third transition state in the aqueous cleavage of the Hf-N bond of HfF3-NHHf(OH)3 (a cluster model of the oxidised surface of a nitride of Hf) by HF2⁻, 3 further explicit waters, etchant at 1 mol/L, a path on which the metal first binds the new group; at this point: Hf-N breaks
functional: ωB97M-V/SMD//B3LYP-D4
Hf-N Wiberg bond order (bond to the leaving group): 0.08
intrinsic atomic orbital charge on the central Hf: 1.87 e
intrinsic atomic orbital charge on the leaving N: -0.97 e

first intermediate in the aqueous cleavage of the Hf-N bond of HfF3-NH2 (a cluster model of the oxidised surface of a nitride of Hf) by H2O2 (keeping its O-O bond), 3 further explicit waters, etchant at 1 mol/L, a path on which the metal first binds the new group; at this point: with the bond whole and a new group other than water on the metal
functional: ωB97M-V/SMD//B3LYP-D4
Hf-N Wiberg bond order (bond to the leaving group): 0.34
intrinsic atomic orbital charge on the central Hf: 1.86 e
intrinsic atomic orbital charge on the leaving N: -0.81 e